DFT results

1. indium gallium sulfide (InGaS$_3$) (space group R3c, #161), (0001) plane strained biaxially by -3%: r2SCAN E(ε) − E(0) 22.29 meV/atom, mean in-plane stress σ$_∥$ (positive = tensile) -6.111 GPa
2. BaCd2CSe (space group P3m1), +1% biaxial strain in the (0001) plane: PET-MAD-S 1.6+D3(BJ) (machine-learned potential) E(ε) − E(0) 1.394 meV/atom, mean in-plane stress σ$_∥$ (positive = tensile) 0.948 GPa
3. B2Nb2SO7 (space group Cm), -1% biaxial strain in the (010) plane: PET-OMat-S (machine-learned potential) E(ε) − E(0) 2.803 meV/atom, mean in-plane stress σ$_∥$ (positive = tensile) -4.335 GPa
4. 2H-GeSi, -3.6% [0001] uniaxial strain, lateral dimensions fixed: PBE E(ε) − E(0) 16.96 meV/atom, tension-positive uniaxial stress -7.057 GPa
5. Cd$_4$S$_2$SeTe (space group Cm, #8), +3% [010] uniaxial strain, lateral dimensions fixed: SevenNet-0 (machine-learned potential) E(ε) − E(0) 4.598 meV/atom, tension-positive uniaxial stress 1.630 GPa
6. barium strontium chloride (BaSr$_2$Cl$_6$) (space group P$\bar{6}$, #174), (0001) plane strained biaxially by -3%: r2SCAN E(ε) − E(0) 12.22 meV/atom, mean in-plane stress σ$_∥$ (positive = tensile) -2.442 GPa
7. PdSe (space group P42/m), -3% biaxial strain in the (001) plane: PET-OMAD-S (machine-learned potential) E(ε) − E(0) 15.39 meV/atom, mean in-plane stress σ$_∥$ (positive = tensile) -4.229 GPa
8. CdZnF4 (space group Cmmm), -3% uniaxial strain along [100]: PBEsol E(ε) − E(0) 4.589 meV/atom, tension-positive uniaxial stress -3.281 GPa
9. WMoN2 (space group P3m1), +3.6% uniaxial strain along [11-20]: PET-OMAD-S (machine-learned potential) E(ε) − E(0) 15.86 meV/atom, tension-positive uniaxial stress 14.14 GPa
10. AlAsGaSb (space group R3m, #160), (0001) plane strained biaxially by +1.6%: PET-OMAD-S (machine-learned potential) E(ε) − E(0) 4.592 meV/atom, mean in-plane stress σ$_∥$ (positive = tensile) 1.759 GPa
11. vacancy-ordered double perovskite Cs2TeCl6 (space group Fm-3m), -2.4% uniaxial strain along [110]: PBE E(ε) − E(0) 1.415 meV/atom, tension-positive uniaxial stress -0.352 GPa
12. manganese zinc titanium oxide (MnZnTiO$_4$) (space group Imma, #74), uniaxial [001] strain of +1.5%: SevenNet-0 (machine-learned potential) E(ε) − E(0) 0.901 meV/atom, tension-positive uniaxial stress 1.690 GPa